Simulation summary

[transition-state theory on rev-vdW-DF2//r²SCAN+rVV10 (no better than guessing on published processes)] clean Cu(111) compared with amorphous Al2O3 with an OH density of 7.2 nm⁻², initial uptake of tetraisopropoxohafnium with no inhibitor, precursor pressure at the surface 10 Pa (remark: this method missed its lab check on sticking probabilities; first steps on ideal surfaces, not a film's selectivity; one patch of a glass that a learned potential made; the limits are for a further step that takes 1 s or no time; the slab has a lower form; this approach missed its lab check on selectivity; uptake on Al2O3 may be too high; uptake on Cu(111) may be too high): lower bound on the uptake rate on Cu(111) relative to that on Al2O3 at 150 °C, as log10 = -2.8, lower bound on the uptake rate on Cu(111) relative to that on Al2O3 at 250 °C, as log10 = -3.8, lower bound on the uptake rate on Cu(111) relative to that on Al2O3 at 350 °C, as log10 = -4.4, orders of magnitude by which uptake on Cu(111) is faster than on Al2O3 at 150 °C, upper limit = 0.0, orders of magnitude by which uptake on Cu(111) is faster than on Al2O3 at 250 °C, upper limit = -0.7, orders of magnitude by which uptake on Cu(111) is faster than on Al2O3 at 350 °C, upper limit = -1.7